Simulation summary

Formula; Case; Functional; Remark; Transition-state energy (relative to the separated reactants) [eV]; Activation barrier (from the adsorbed state) [eV]
a-SiO2 with a surface OH coverage of 4.1 per nm²; "reaction [C2F3O2]* + Mo(CO)6 → [C2F3O2]Mo(CO)5* + CO at a full inhibitor layer of CF3COOH (bound by CF3COOH + OH* → C2O2F3* + H2O; 3.4 per nm²), less one molecule per cell,, 1.45 nm² cell"; optB88-vdW//r2SCAN+rVV10; "not checked against measurements; an unconfirmed saddle; one patch of a glass that a learned potential made; the slab has a lower form"; 0.68; 1.50